learned potential, on a structure that it relaxed and DFT didn't predicts that a (001) slab of Mo₁₉Si₅B₁₆ in P4̄m2 has an adsorption energy of O by a learned potential, on a structure that it relaxed and DFT didn't of -0.52 eV.
r2SCAN gives SrLa₃Al₂Ir₂O₁₂ in R3̄ a density of 8.06 g/cm³, an energy above competing phases of 45 meV/atom, a cohesive energy of 6.26 eV/atom and a states at Fermi level of 0.34 per eV per atom.
r2SCAN gives chalcopyrite beryllium silicon nitride a formation energy of -1.4 eV/atom.
r2SCAN predicts that Sc3ZrRh4SbTe3 in P-43m has a net magnetic moment of 0.0 μB/atom.
r2SCAN gives Ti₃MoGe₄Sb₄ in C2/m a net magnetic moment of 0.0 μB/atom.
r2SCAN+rVV10 gives a (001) slab of Ta₂WAu₂ in I4/mmm a work function of 5.0 eV.
a learned potential (on structures that it relaxed and DFT didn't) predicts that lithium imide in Pnma (ion: Li, by: vacancy, directions: 3) has a migration barrier for Li by vacancies in all three directions, by a learned potential of 0.33 eV.
r2SCAN gives a (201̄) slab of CoGaAl₂O₆ in P2/c (nonmagnetic calculation) a surface energy of 1.7 J/m2.
r2SCAN gives double perovskite NaLa₂OsO₆ a density of 7.24 g/cm³, an energy above competing phases of -37 meV/atom and a cohesive energy of 6.06 eV/atom.
r2SCAN predicts that a (102̄) slab of Pd₂ZnSi in P2₁ has a surface energy of 1.2 J/m2.
r2SCAN predicts that a (202̄1) slab of Y₂HfGeN₂ in P6₃/mmc has a surface energy of 1.3 J/m2.
r2SCAN+rVV10 predicts that CrB₂O₆ in I4̄2m has a density of 2.21 g/cm³, an energy above competing phases of 128 meV/atom and a cohesive energy of 5.78 eV/atom.
r2SCAN predicts that Ti₆TlB₁₁ in Pmmn has a density of 5.71 g/cm³, an energy above competing phases of 31 meV/atom, a cohesive energy of 6.46 eV/atom and a states at Fermi level of 0.16 per eV per atom.
r2SCAN+rVV10 gives Be₃SiPS₂Br₃ in I2₁2₁2₁ a shear modulus of 34 GPa and a Young's modulus of 81 GPa.
r2SCAN+rVV10 gives a (010) slab of GaTi₂VO₈ in P2/c a semilocal electron affinity of 5.99 eV and a semilocal ionisation energy of 8.19 eV.
r2SCAN+rVV10 predicts that tin(IV) fluoride in I4/mmm has a bulk modulus of 63 GPa.
r2SCAN predicts that MgRu in P4/nmm has a net magnetic moment of 0.0 μB/atom.
r2SCAN gives Nb₁₅VAl₇SiC₈ in P3m1 a volume of 14 Å³/atom.
r2SCAN+U predicts that Ba₃Mo₂O₈ in C2 has a bulk modulus of 58 GPa.
r2SCAN+U gives the (10-1) surface of CmTi2O6 in C2/m (on: anion) an adsorption energy of H on an anion of -1.88 eV.
r2SCAN gives Ti₂MnFe₃Si₂ in R3m a net magnetic moment of 0.1 μB/atom.
r2SCAN+rVV10 gives NiFeZr₈Ru₇Te₈ in F4̄3m a net magnetic moment of 0.0 μB/atom.
r2SCAN predicts that Ti₅Re₃OsPd in P4/mmm has a bulk modulus of 230 GPa.
r2SCAN+rVV10 predicts that Ba4Sb2Te in Pnma has a shear modulus of 13 GPa and a Young's modulus of 33 GPa.
r2SCAN+U gives BaW₂O₆ in C2/m a shear modulus of 32 GPa and a Young's modulus of 87 GPa.
r2SCAN predicts that sanmartinite (zinc tungstate) has a hole self-trapping energy of 0.41 eV and a depth of the self-trapped hole's level of 1.51 eV.
r2SCAN gives TlCu18In9Ga8O36 in P-3m1 a volume of 12 Å³/atom.
r2SCAN predicts that a (0001) slab of InTaSe₂ in P6̄m2 has an adsorption energy of whole CO2 in r2SCAN of -0.06 eV.
r2SCAN+rVV10 predicts that CsRbBa₃IrTa₃O₁₃ in Cmcm has a net magnetic moment of 0.0 μB/atom.
r2SCAN predicts that La4C in Pm-3m (no spin) has a volume of 31 Å³/atom.
band alignment in G0W0 (on r2SCAN's bands) predicts that a (001) slab of RbLiBa₂Th₄CO₃F₁₂ in Cmme has an ionisation energy by G0W0 at the most stable face of 1.86 eV and an electron affinity by G0W0 of -2.79 eV.
r2SCAN predicts that a (101̄1) slab of Zr₂W₃Re in P6₃/mmc has a surface energy of 3.2 J/m2.